| crystal | method | remark | ΔE_diss(0 K) [eV] |
|---|---|---|---|
| dissociation of SiBrI⁻ into SiI and Br⁻ in the gas phase | ωB97M-V//ωB97X-D3(BJ) | not checked against measurements | 1.93 |